DFT results

## Ca4Co3Ir3Pb2 in R-3m, under biaxial strain of +2% in the (0001) plane
r2SCAN results
density of states within about 0.4 eV of the Fermi level: 0.683 states/eV per atom
spin polarisation near the Fermi level: -22.30 %
largest spin moment on one atom: 1.867 μB
energy relative to the unstrained cell: 8.203 meV/atom
mean in-plane stress, positive in tension: 3.297 GPa